ScRhNiZn (F-43m), Pd substituting for Ni, 1 in 8 | DFT (r2SCAN) | substitutional energy -0.84 eV
Pd4Au (Immm, No. 71), (001) facet, d_slab = 6.9 Å | hybrid DFT (HSE06) | theoretical bandgap energy 0.00 eV